Relaxed structures from a DFT study of these cases:
- an O vacancy near the interface of amorphous HfO2 on amorphous InGa3Zn2O8
- an O vacancy with added H near the interface of amorphous HfO2 on amorphous InGa3Zn2O8

They can include metastable forms and reference structures, such as a clean host or a free molecule. Learned potentials proposed many of the starting structures, and made any amorphous part.

A periodic cell (Ga30HHf40In10O159Zn20, charge +3), relaxed in r2SCAN:
260
Lattice="11 0 0 0 11 0 0 0 25.96" pbc="T T T"
Ga 0.916 4.871 0.241
O 0.632 1.392 0.464
Ga 1.882 9.33 0.572
O 4.458 10.932 0.657
O 4.6 5.694 0.755
O 0.687 7.957 0.785
O 3.536 8.433 0.919
Zn 4.876 1.841 0.976
In 9.677 2.432 1.026
O 10.313 5.814 0.997
O 7.715 9.94 1.345
O 1.894 5.576 1.707
O 7.283 5.84 1.716
Zn 7.311 0.818 1.776
Zn 7.185 7.939 1.788
In 9.81 9.862 1.863
O 1.032 10.343 1.916
O 3.233 1.957 2.097
Zn 5.796 4.559 2.085
Ga 4.601 9.761 2.119
Ga 1.435 1.329 2.167
O 6.271 2.604 2.168
Ga 0.517 6.807 2.322
O 9.177 7.815 2.326
Zn 2.757 3.835 2.396
In 3.509 6.812 2.445
O 9.357 0.889 2.488
O 0.869 3.162 2.57
O 8.93 3.652 2.555
Ga 8.976 5.515 2.571
O 5.362 8.083 2.816
O 5.822 0.052 3.059
O 4.211 4.8 3.33
O 1.688 7.886 3.261
O 3.369 10.167 3.439
O 10.635 5.778 3.606
Zn 4.103 1.016 3.676
Zn 7.582 2.849 3.674
Ga 1.504 9.728 3.706
O 1.17 0.764 4.033
Ga 0.393 4.153 4.074
O 10.307 9.69 4.06
O 8.191 6.058 4.285
In 10.073 0.843 4.526
In 9.101 7.948 4.481
Ga 6.749 10.647 4.575
O 3.678 6.972 4.676
Ga 5.546 7.856 4.684
O 7.154 8.884 4.755
O 8.007 1.002 4.999
O 10.334 2.975 5.053
O 6.649 3.582 5.149
O 1.853 4.713 5.135
Ga 3.681 5.101 5.111
O 3.665 2.057 5.173
Ga 7.293 5.208 5.612
O 1.692 9.506 5.596
O 5.889 6.38 5.731
Ga 2.798 8.098 5.841
In 1.94 1.216 5.969
O 5.846 0.242 6.073
Zn 5.081 2.851 6.152
O 4.574 8.732 6.3
O 9.81 7.859 6.436
O 10.786 0.367 6.59
Zn 0.002 9.36 6.574
Ga 7.43 1.143 6.832
O 4.074 4.496 6.849
Ga 10.438 3.267 6.862
Zn 1.622 5.224 7.074
O 2.057 7.202 7.244
Ga 4.695 10.36 7.202
O 1.167 2.688 7.252
O 10.718 5.017 7.299
O 8.063 5.241 7.32
Zn 5.578 7.268 7.387
O 3.034 0.167 7.46
Ga 9.53 6.415 7.52
O 6.266 2.348 7.632
O 9.052 2.291 7.645
O 8.246 10.734 7.816
Ga 9.875 0.54 8.273
O 7.08 7.742 8.451
In 7.632 3.645 8.706
O 0.253 9.862 8.678
Ga 4.201 4.63 8.77
O 4.453 6.622 8.83
O 5.691 10.46 8.761
Ga 7.355 9.474 8.927
Ga 2.072 10.408 8.857
Zn 1.804 2.504 8.998
Ga 2.702 7.295 8.99
O 2.32 5.305 9.131
O 9.936 7 9.238
Zn 5.39 1.504 9.288
O 3.769 2.835 9.312
O 3.362 9.161 9.266
O 5.956 4.653 9.645
Ga 10.613 8.625 9.994
O 1.867 0.766 10.076
O 9.789 0.984 10.105
O 7.074 2.085 10.133
In 6.157 6.725 10.206
O 0.627 3.296 10.333
O 1.395 7.735 10.256
O 8.787 9.35 10.257
O 8.706 4.249 10.527
Ga 4.549 9.877 10.601
Ga 1.432 4.888 10.721
Ga 9.312 5.984 10.655
O 6.077 8.848 10.814
O 4.713 0.663 10.965
Ga 8.199 1.007 11.101
Zn 0.365 0.303 11.201
In 3.266 2.062 11.353
O 7.945 6.906 11.392
O 10.929 5.734 11.544
Zn 6.897 3.521 11.562
O 2.882 4.165 11.691
In 10.119 3.049 11.767
O 4.78 6.692 11.827
Ga 7.723 8.867 11.778
O 0.221 9.385 11.804
Ga 1.865 8.357 11.968
O 3.482 9.312 12.155
O 7.498 10.758 12.22
Ga 4.164 5.153 12.503
O 8.197 2.302 12.566
O 10.748 1.232 12.709
O 5.572 3.981 12.818
O 2.013 6.761 12.904
O 2.515 1.198 13.052
Zn 5.373 7.998 13.094
O 0.473 3.835 13.304
O 7.218 8.381 13.49
Hf 0.169 5.87 13.619
Zn 10.413 9.707 13.712
Zn 3.068 10.459 13.721
O 10.269 7.747 14.041
Hf 7.181 0.65 14.082
Hf 1.005 2.043 14.155
O 9.27 5.295 14.25
O 3.928 5.335 14.388
Zn 8.392 7.148 14.371
O 1.867 8.879 14.399
O 5.399 1.89 14.521
O 8.83 10.583 14.664
Hf 2.969 7.166 14.784
Hf 5.234 3.879 14.93
O 4.762 8.085 14.92
O 0.44 0.122 15.159
O 1.299 5.937 15.284
O 5.996 10.581 15.337
O 7.942 1.936 15.446
O 10.381 2.512 15.359
Hf 8.79 3.815 15.516
O 2.399 2.484 15.557
O 6.855 4.742 15.629
H 10.594 7.781 15.56
O 3.18 10.71 15.677
Hf 9.645 0.798 16.082
Hf 4.617 1.013 16.216
O 7.847 7.569 16.264
Hf 1.48 9.721 16.297
Hf 6.13 8.812 16.434
O 10.819 7.888 16.565
O 2.606 7.679 16.738
O 4.629 3.256 16.753
O 0.439 4.14 17.09
O 8.828 4.533 17.309
Hf 1.041 6.16 17.286
Hf 2.175 3.082 17.4
O 10.338 10.323 17.449
O 5.435 7.136 17.487
Hf 7.058 5.792 17.56
O 6.032 1.119 17.651
Hf 9.142 8.467 17.804
O 7.58 9.725 17.756
O 9.405 1.805 17.889
O 3.481 1.573 18.025
O 5.027 9.634 17.986
O 2.221 9.966 18.079
O 2.527 5.009 18.152
O 0.935 1.861 18.525
Hf 3.733 8.059 18.521
Hf 10.261 3.596 18.728
O 6.21 4.545 18.75
Hf 5.357 2.746 18.781
O 8.274 6.871 18.758
O 10.861 5.761 18.902
O 1.726 7.479 19.092
Hf 10.202 0.456 19.216
Hf 6.533 10.912 19.273
Hf 2.807 0.354 19.503
O 10.224 8.404 19.513
O 7.027 2.023 19.817
O 3.954 6.508 19.874
O 8.909 4.436 20.008
O 4.765 0.896 20.089
Hf 1.859 5.632 20.097
O 8.503 10.706 20.064
O 3.401 9.404 20.183
O 0.827 3.886 20.284
O 0.849 10.801 20.252
O 4.395 3.483 20.442
Hf 9.529 6.371 20.426
O 9.926 2.069 20.492
Hf 0.97 8.764 20.603
O 6.262 9.706 20.984
O 2.464 1.665 21.14
Hf 7.814 3.196 21.248
O 0.458 6.755 21.336
O 8.212 7.632 21.345
Hf 4.746 5.322 21.368
Hf 0.629 2.287 21.566
O 6.726 4.89 21.756
Hf 8.225 9.579 21.828
O 2.69 5.525 21.898
Hf 4.477 9.017 21.939
Hf 4.336 1.999 22.028
O 10.385 9.435 21.962
O 5.402 7.155 22.148
O 2.354 8.411 22.189
O 9.18 5.504 22.345
O 6.337 2.147 22.486
O 4.278 10.948 22.544
Hf 7.346 6.612 22.921
O 8.784 2.782 22.989
O 4.334 3.95 22.959
O 0.563 3.467 23.164
Hf 1.695 6.773 23.188
O 0.516 0.927 23.263
O 7.375 8.629 23.513
O 8.767 10.735 23.496
Hf 10.742 10.149 23.787
Hf 9.714 4.375 23.929
O 0.376 8.199 24.022
O 3.247 1.726 24.069
O 4.353 8.911 24.067
Hf 7.188 2.143 24.392
O 5.909 5.878 24.478
O 3.202 6.335 24.451
O 6.146 0.271 24.622
O 0.379 5.787 24.56
O 8.642 6.368 24.643
Hf 3.993 10.861 24.587
Hf 1.339 2.176 24.717
Hf 4.221 4.436 24.866
O 1.978 10.326 25.004
O 8.15 3.809 25.179
Hf 7.568 9.943 25.17
O 5.517 2.958 25.408
Hf 4.757 7.419 25.369
Hf 10.235 7.353 25.456
O 10.758 3.502 25.564
O 2.405 3.809 25.592
O 9.668 9.395 25.556
Zn 7.307 5.413 25.823
O 8.246 1.168 25.884
O 6.443 8.302 25.931

A periodic cell (Ga30HHf40In10O159Zn20, charge +3), relaxed in r2SCAN:
260
Lattice="11 0 0 0 11 0 0 0 25.96" pbc="T T T"
Ga 0.88 4.891 0.219
O 0.609 1.407 0.47
Ga 1.85 9.348 0.567
O 4.42 10.938 0.654
O 4.567 5.71 0.753
O 0.625 8.001 0.806
O 3.495 8.443 0.922
Zn 4.853 1.847 0.956
In 9.678 2.432 1.041
O 10.287 5.83 0.992
O 7.698 9.952 1.343
O 1.865 5.585 1.686
O 7.246 5.842 1.722
Zn 7.294 0.829 1.768
Zn 7.152 7.945 1.783
In 9.793 9.852 1.86
O 1.019 10.357 1.924
O 3.214 1.964 2.087
Zn 5.762 4.559 2.071
Ga 4.572 9.763 2.113
Ga 1.424 1.323 2.171
O 6.241 2.605 2.163
Zn 2.724 3.841 2.349
Ga 0.5 6.811 2.315
O 9.132 7.813 2.326
In 3.49 6.808 2.445
O 9.344 0.882 2.491
O 8.914 3.66 2.549
O 0.846 3.155 2.572
Ga 8.953 5.526 2.555
O 5.327 8.082 2.821
O 5.809 0.05 3.044
O 4.176 4.785 3.316
O 1.685 7.877 3.252
O 3.356 10.18 3.443
O 10.621 5.781 3.6
Zn 4.107 1.032 3.656
Zn 7.561 2.861 3.655
Ga 1.502 9.713 3.706
O 1.158 0.752 4.04
Ga 0.374 4.153 4.071
O 10.302 9.67 4.059
O 8.18 6.047 4.278
In 10.065 0.83 4.523
In 9.088 7.933 4.481
Ga 6.744 10.628 4.548
O 3.658 6.939 4.689
Ga 5.531 7.834 4.684
O 7.141 8.865 4.744
O 8.006 0.967 5.004
O 10.325 2.968 5.052
O 6.639 3.574 5.139
O 1.828 4.698 5.149
Ga 3.657 5.063 5.101
O 3.665 2.056 5.166
Ga 7.291 5.197 5.604
O 1.688 9.461 5.597
O 5.886 6.362 5.733
In 1.95 1.185 5.95
Ga 2.791 8.056 5.871
O 5.839 0.22 6.047
Zn 5.088 2.831 6.146
O 4.572 8.699 6.296
O 9.82 7.82 6.431
O 10.783 0.329 6.582
Zn 10.99 9.331 6.556
Ga 7.422 1.085 6.828
O 4.053 4.469 6.849
Ga 10.456 3.243 6.857
Zn 1.641 5.205 7.095
O 1.176 2.638 7.25
Ga 4.706 10.331 7.178
O 10.742 4.976 7.35
O 8.09 5.21 7.298
O 2.07 7.174 7.299
O 3.039 0.121 7.43
Zn 5.58 7.252 7.39
Ga 9.549 6.385 7.525
O 6.282 2.319 7.613
O 9.076 2.257 7.635
O 8.242 10.707 7.849
Ga 9.88 0.519 8.252
O 7.117 7.711 8.416
In 7.663 3.606 8.667
O 0.281 9.82 8.674
O 5.691 10.45 8.731
Ga 4.244 4.598 8.764
O 4.481 6.577 8.842
Ga 2.111 10.306 8.815
Zn 1.898 2.399 8.944
Ga 7.34 9.435 8.966
Ga 2.72 7.249 9.055
O 2.356 5.269 9.184
O 10.004 6.952 9.243
Zn 5.42 1.464 9.282
O 3.818 2.798 9.305
O 3.417 9.093 9.253
O 6.007 4.614 9.621
O 1.971 0.662 10.039
Ga 10.646 8.586 9.983
O 9.833 0.964 10.09
O 7.115 2.038 10.104
In 6.224 6.687 10.176
O 1.418 7.76 10.335
O 8.841 9.317 10.27
O 0.851 3.089 10.447
O 8.798 4.182 10.466
Ga 4.581 9.834 10.61
Ga 9.405 5.918 10.659
O 6.178 8.858 10.73
Ga 1.553 4.752 10.77
O 4.774 0.622 10.978
Zn 0.441 0.266 11.088
Ga 8.216 0.937 11.067
In 3.292 1.993 11.348
O 8.007 6.84 11.342
Zn 7.015 3.506 11.507
O 0.002 5.515 11.544
In 10.186 2.962 11.719
O 3.032 4.1 11.746
O 4.856 6.698 11.805
Ga 7.777 8.812 11.788
O 0.205 9.369 11.878
Ga 1.897 8.332 12.09
O 3.533 9.271 12.146
O 7.565 10.718 12.253
O 8.29 2.242 12.504
Ga 4.316 5.131 12.501
O 10.809 1.096 12.683
O 5.821 4.092 12.814
H 10.451 8.111 12.84
O 2.09 6.659 12.918
O 2.579 1.083 13.042
Zn 5.477 7.89 13.158
O 0.548 3.659 13.298
O 10.241 7.467 13.534
O 7.314 8.279 13.485
Zn 10.349 10.341 13.505
Hf 0.326 5.658 13.65
Zn 3.212 10.352 13.766
Hf 7.183 0.755 14.073
Hf 1.12 1.901 14.18
O 1.93 8.788 14.341
O 5.438 1.954 14.442
O 4.117 5.343 14.387
Zn 8.494 7.098 14.468
O 9.526 5.303 14.573
O 8.793 10.619 14.673
Hf 3.047 7.104 14.808
Hf 5.506 3.952 14.917
O 4.798 8.121 14.925
O 0.437 0.03 15.134
O 1.432 5.833 15.324
O 5.994 10.65 15.306
O 8.019 2.054 15.409
O 10.523 2.377 15.398
O 2.473 2.453 15.558
O 7.075 4.853 15.677
O 3.179 10.706 15.674
Hf 9.073 3.826 15.828
Hf 9.626 0.771 16.118
Hf 4.539 1.135 16.136
O 7.854 7.622 16.273
Hf 1.411 9.589 16.281
Hf 6.155 8.893 16.45
O 4.812 3.307 16.671
O 2.608 7.681 16.731
O 10.882 7.939 16.682
O 0.13 4.192 16.999
Hf 0.92 6.272 17.264
Hf 1.941 3.101 17.352
O 5.411 7.19 17.462
O 10.348 10.359 17.471
O 5.909 1.128 17.619
O 8.669 4.493 17.605
Hf 7.015 5.834 17.618
O 7.623 9.818 17.702
Hf 9.187 8.483 17.77
O 9.351 1.845 17.872
O 3.396 1.756 18.006
O 2.199 10.018 18.018
O 2.353 4.936 18.128
O 5.066 9.631 18.063
O 0.834 1.909 18.526
Hf 3.716 8.083 18.509
Hf 5.289 2.808 18.739
O 8.264 6.927 18.764
Hf 10.161 3.652 18.87
O 6.085 4.66 18.853
O 10.82 5.764 18.944
O 1.685 7.501 19.068
Hf 10.127 0.478 19.223
Hf 6.466 10.939 19.235
Hf 2.753 0.416 19.442
O 10.189 8.444 19.545
O 6.955 2.074 19.766
O 3.895 6.503 19.803
O 4.691 0.919 20.046
Hf 1.808 5.648 20.072
O 8.434 10.757 20.075
O 8.876 4.501 20.172
O 3.317 9.437 20.166
O 0.799 10.841 20.217
O 0.774 3.907 20.343
O 4.335 3.485 20.439
O 9.869 2.099 20.489
Hf 9.495 6.462 20.47
Hf 0.957 8.805 20.589
O 6.203 9.755 20.974
O 2.405 1.673 21.128
Hf 7.704 3.206 21.257
Hf 4.721 5.34 21.308
O 0.436 6.798 21.334
O 8.127 7.685 21.34
Hf 0.576 2.288 21.582
O 6.682 4.913 21.8
Hf 8.157 9.626 21.823
O 2.673 5.577 21.867
Hf 4.426 9.053 21.922
Hf 4.273 2.024 22.011
O 10.34 9.475 21.957
O 5.345 7.185 22.104
O 2.315 8.452 22.194
O 9.157 5.644 22.423
O 6.283 2.152 22.486
O 4.238 10.979 22.539
O 4.291 3.976 22.936
Hf 7.29 6.658 22.94
O 8.74 2.82 22.965
O 0.522 3.48 23.172
Hf 1.66 6.802 23.17
O 0.473 0.944 23.271
O 7.297 8.675 23.511
O 8.716 10.766 23.499
Hf 10.693 10.165 23.782
Hf 9.675 4.401 23.917
O 0.344 8.223 24.02
O 3.205 1.75 24.059
O 4.314 8.934 24.056
Hf 7.154 2.171 24.393
O 0.337 5.809 24.549
O 5.851 5.914 24.469
O 3.151 6.354 24.453
O 6.109 0.303 24.637
Hf 3.958 10.883 24.58
Hf 1.303 2.194 24.72
O 8.561 6.455 24.697
Hf 4.183 4.461 24.839
O 1.949 10.349 25.005
O 8.094 3.861 25.138
Hf 7.526 9.962 25.171
O 5.479 2.986 25.401
Hf 4.703 7.446 25.366
Hf 10.198 7.372 25.451
O 9.626 9.417 25.546
O 10.714 3.52 25.561
O 2.37 3.827 25.585
Zn 7.251 5.447 25.823
O 8.217 1.213 25.889
O 6.382 8.334 25.944

A periodic cell (Ga30Hf40In10O159Zn20, charge +2), relaxed in r2SCAN:
259
Lattice="11 0 0 0 11 0 0 0 25.96" pbc="T T T"
Ga 0.909 4.873 0.22
O 0.622 1.402 0.465
Ga 1.88 9.329 0.559
O 4.46 10.929 0.65
O 4.601 5.693 0.753
O 0.658 7.981 0.794
O 3.528 8.427 0.909
Zn 4.889 1.838 0.962
In 9.669 2.42 0.998
O 10.322 5.813 0.991
O 7.711 9.938 1.338
O 1.908 5.584 1.674
O 7.289 5.828 1.712
Zn 7.311 0.814 1.76
Zn 7.192 7.928 1.771
In 9.81 9.854 1.844
O 1.044 10.352 1.9
O 3.247 1.951 2.084
Zn 5.811 4.548 2.075
Ga 4.608 9.755 2.1
Ga 1.444 1.333 2.157
O 6.293 2.597 2.151
Zn 2.775 3.839 2.344
Ga 0.545 6.803 2.307
O 9.17 7.802 2.306
In 3.53 6.802 2.436
O 9.359 0.884 2.477
O 8.967 3.656 2.523
Ga 9.003 5.519 2.548
O 0.905 3.169 2.57
O 5.374 8.085 2.793
O 5.827 0.051 3.046
O 1.72 7.874 3.249
O 4.224 4.779 3.31
O 3.377 10.147 3.425
Zn 7.636 2.847 3.637
O 10.677 5.778 3.597
Zn 4.099 0.998 3.659
Ga 1.503 9.716 3.678
O 1.182 0.759 4.019
O 10.334 9.672 4.014
Ga 0.432 4.155 4.073
O 8.245 6.042 4.263
In 10.099 0.834 4.513
In 9.135 7.936 4.471
Ga 6.789 10.655 4.542
O 3.719 6.955 4.666
Ga 5.58 7.871 4.652
O 7.194 8.894 4.717
O 8.047 0.991 4.989
O 10.361 2.985 5.041
O 6.718 3.565 5.115
Ga 3.735 5.079 5.1
O 3.686 1.97 5.204
O 1.898 4.71 5.151
Ga 7.342 5.195 5.587
O 1.707 9.5 5.56
O 5.979 6.414 5.681
Ga 2.848 8.117 5.803
O 5.889 0.262 6.038
In 1.944 1.135 5.973
Zn 5.161 2.774 6.095
O 4.627 8.739 6.265
O 9.841 7.843 6.429
O 10.768 0.314 6.574
Zn 0.054 9.318 6.608
O 4.311 4.458 6.748
Ga 7.477 1.143 6.823
Ga 10.485 3.279 6.851
Zn 1.63 5.255 7.039
Ga 4.727 10.387 7.132
O 1.165 2.597 7.236
O 2.098 7.258 7.231
O 10.733 5.032 7.308
O 8.077 5.276 7.307
Zn 5.773 7.288 7.341
O 3.031 0.046 7.445
O 6.325 2.338 7.626
O 9.087 2.296 7.602
Ga 9.546 6.437 7.559
O 8.228 10.749 7.865
Ga 9.875 0.585 8.247
O 7.204 7.786 8.471
O 0.323 9.783 8.639
In 7.678 3.641 8.688
Ga 4.339 4.531 8.668
O 4.617 6.621 8.742
O 5.606 10.45 8.745
O 2.497 5.052 8.823
Zn 1.947 2.616 8.941
Ga 2.897 7.213 8.89
Ga 2.098 10.399 8.9
Ga 7.294 9.531 9.018
Zn 5.487 1.468 9.348
O 3.914 2.744 9.275
O 10.064 7.08 9.272
O 3.221 9.084 9.535
O 6.009 4.645 9.646
O 1.934 0.818 10.034
Ga 10.46 8.777 9.968
O 9.897 0.962 10.064
O 7.178 2.052 10.147
In 6.23 6.732 10.206
O 0.783 3.429 10.257
O 8.766 9.462 10.335
O 8.763 4.369 10.355
O 1.869 6.961 10.376
Ga 1.604 5.062 10.58
Ga 9.363 6.066 10.686
O 6.169 8.941 10.75
Ga 4.57 9.888 10.679
O 4.759 0.655 11.051
Zn 0.475 0.309 11.187
Ga 8.381 1.111 11.213
In 3.29 2.069 11.358
O 7.98 6.989 11.391
Zn 6.996 3.577 11.529
O 0.559 9.252 11.471
O 2.997 4.204 11.587
O 10.893 5.573 11.591
In 10.296 3.235 11.676
O 4.842 6.706 11.812
Ga 2.132 8.156 11.765
Ga 7.734 8.951 11.873
O 3.609 9.229 12.265
O 7.603 10.876 12.343
O 8.44 2.57 12.441
Ga 4.252 5.143 12.492
O 10.767 1.269 12.604
O 5.668 3.988 12.823
O 2.498 1.116 13.029
O 2.046 6.759 12.982
Zn 5.331 7.989 13.156
O 0.579 3.809 13.381
O 7.153 8.425 13.528
Hf 0.186 5.862 13.633
O 10.176 7.699 13.561
Zn 10.969 9.386 13.736
Zn 3.033 10.393 13.809
Hf 0.953 1.971 14.123
Hf 7.007 0.563 14.23
O 3.971 5.314 14.375
O 9.352 5.342 14.413
Zn 8.472 7.279 14.425
O 5.27 1.882 14.537
O 1.79 8.836 14.467
Hf 2.959 7.121 14.829
Hf 5.291 3.874 14.935
O 4.737 8.04 14.981
O 0.24 10.914 15.043
O 8.406 10.462 15.076
O 7.874 2.007 15.336
O 10.359 2.397 15.342
O 1.317 5.918 15.318
O 5.691 10.555 15.363
O 2.348 2.334 15.594
Hf 8.859 3.81 15.577
O 6.891 4.753 15.656
O 2.989 10.68 15.757
Hf 9.528 0.725 16.078
Hf 4.367 1.064 16.207
O 7.816 7.574 16.274
Hf 1.291 9.605 16.423
Hf 6.109 8.845 16.472
O 4.545 3.3 16.73
O 10.845 7.921 16.729
O 2.563 7.69 16.783
O 0.281 4.172 17.029
Hf 0.928 6.239 17.28
Hf 2.019 3.107 17.377
O 8.733 4.486 17.397
O 5.407 7.16 17.5
O 10.338 10.348 17.473
O 5.861 1.117 17.622
Hf 7.024 5.794 17.562
Hf 9.146 8.451 17.783
O 7.549 9.737 17.793
O 9.289 1.78 17.864
O 3.345 1.649 18.083
O 4.995 9.62 18.067
O 2.409 4.981 18.166
O 2.107 9.978 18.156
O 0.777 1.957 18.539
Hf 3.704 8.048 18.537
Hf 5.264 2.772 18.747
Hf 10.173 3.612 18.741
O 8.265 6.867 18.748
O 6.121 4.576 18.756
O 10.815 5.743 18.936
O 1.686 7.479 19.127
Hf 10.114 0.483 19.218
Hf 6.458 10.921 19.243
Hf 2.757 0.357 19.541
O 10.169 8.422 19.55
O 6.949 2.042 19.768
O 3.924 6.496 19.857
O 4.702 0.903 20.097
O 8.849 4.461 20.053
Hf 1.802 5.62 20.09
O 8.434 10.743 20.088
O 3.347 9.41 20.204
O 0.746 3.9 20.345
O 0.771 10.861 20.289
O 4.346 3.482 20.449
Hf 9.492 6.396 20.439
O 9.824 2.094 20.493
Hf 0.929 8.785 20.592
O 6.208 9.718 20.981
O 2.412 1.679 21.157
Hf 7.757 3.176 21.218
Hf 4.718 5.323 21.346
O 8.139 7.639 21.332
O 0.422 6.779 21.351
Hf 0.559 2.272 21.553
O 6.694 4.888 21.764
Hf 8.169 9.585 21.813
O 2.665 5.541 21.889
Hf 4.442 9.023 21.939
Hf 4.296 2.008 22.018
O 10.332 9.43 21.97
O 5.36 7.156 22.149
O 2.315 8.436 22.203
O 9.155 5.553 22.374
O 6.301 2.137 22.477
O 4.239 10.956 22.544
Hf 7.312 6.613 22.921
O 8.748 2.793 22.97
O 4.306 3.956 22.954
O 0.527 3.452 23.162
Hf 1.671 6.788 23.172
O 0.474 0.922 23.274
O 7.333 8.633 23.513
O 8.72 10.743 23.489
Hf 10.693 10.147 23.777
Hf 9.694 4.374 23.912
O 0.356 8.209 24.033
O 3.225 1.736 24.068
O 4.332 8.919 24.068
Hf 7.174 2.142 24.372
O 0.357 5.792 24.549
O 5.887 5.875 24.474
O 3.177 6.334 24.453
O 6.126 0.279 24.617
Hf 3.974 10.87 24.581
Hf 1.317 2.174 24.703
O 8.608 6.391 24.664
Hf 4.204 4.437 24.853
O 1.974 10.339 25.005
O 8.136 3.809 25.167
Hf 7.54 9.941 25.161
O 5.506 2.962 25.397
Hf 4.736 7.419 25.354
Hf 10.215 7.351 25.454
O 9.638 9.396 25.546
O 10.745 3.507 25.552
O 2.393 3.804 25.591
Zn 7.287 5.408 25.817
O 8.235 1.168 25.869
O 6.417 8.304 25.934
